Simulation summary

Crystal & Symmetry & Method & Result \\
\hline
Fe$_6$SiB$_2$ & No. 71 & r2SCAN & net magnetization 1.51 Bohr magnetons per atom \\
VFe$_4$Pd$_5$ & No. 123 & r2SCAN & vanadium 3d occupation number per atom 3.8; band center ε_3d − E$_F$ of occupied V states -1.68 eV; iron 3d occupation number per atom 6.5; band center ε_3d − E$_F$ of occupied Fe states -3.20 eV; palladium 4d occupation number per atom 9.3; band center ε_4d − E$_F$ of occupied Pd states -3.62 eV \\
TlInGeCl6 & P312 & r2SCAN+rVV10 & mean Bader atomic volume of thallium 32.7 Å³; mean Bader atomic volume of indium 13.7 Å³; mean Bader atomic volume of germanium 16.5 Å³; mean Bader atomic volume of chlorine 32.7 Å³ \\
PrAs & P4/mmm & r2SCAN+rVV10 & electronic DOS at the Fermi energy 0.27 per eV per atom \\
Tl$_4$UO$_2$(CO$_3$)$_3$ & No. 15 & r2SCAN & Pugh's ductility index (B/G) 3.10; longitudinal sound velocity 2.41 km s⁻¹; speed of sound (transverse waves) 1.14 km s⁻¹; average sound velocity 1.29 km s⁻¹; Debye temperature 150 K; κ$_{min}$ 0.40 W/mK \\
Pt$_2$AuAl & No. 123 & r2SCAN & ε$_2$^inter(0.5 eV) 28; ε$_2$^inter(0.75 eV) 19; ε$_2$^inter(1 eV) 20; ε$_2$^inter(1.25 eV) 23; ε$_2$^inter(1.5 eV) 22; ε$_2$^inter(2 eV) 15 \\
K11LiMn4O16 & I-42m & r2SCAN+U & pressure coefficient of the band gap dE_g/dP -2.2 meV/GPa; calculated ∂E$_g$/∂(ln V) 0.09 eV; calculated V(∂E$_g$^dir/∂V) 0.03 eV; logarithmic derivative of the magnetic moment with respect to volume 0.10; bulk modulus (K) 41.0 GPa \\
Y3IrGa3Sn2 & P-62m & r2SCAN & mean Bader atomic volume of yttrium 16.5 Å³; mean Bader atomic volume of iridium 25.8 Å³; mean Bader atomic volume of gallium 18.6 Å³; mean Bader atomic volume of tin 32.6 Å³ \\
FeCo$_2$ & No. 2 & r2SCAN & magnetic polarization J 2.29 T; degree of spin polarisation at the Fermi energy -62 % \\
Pd$_5$Te & No. 12 & r2SCAN & L* (CIELAB colour) 80; redness (a*) 2; CIELAB b* 5; metric chroma C*$_{ab}$ 5 \\
NiPd$_5$Au$_2$ & No. 55 & r2SCAN & ρλ figure of merit along the worst transport axis 17.6 ×10⁻¹⁶ Ω m²; transport spin polarization P$_t$ 36 % \\
sulvanite-type Cu$_3$TaSe$_4$ & - & r2SCAN & E(VB) − E(VB−1) 0.00 eV \\